DFT-PBEsol predicts that an oxygen-for-selenium substitution (O_{Se}) in 2H-WSe2 (2H polytype, at the measured lattice, charge 0, C3v symmetry) has a mean O–W distance (defect O to 3 W neighbours) of 2.067 angstrom.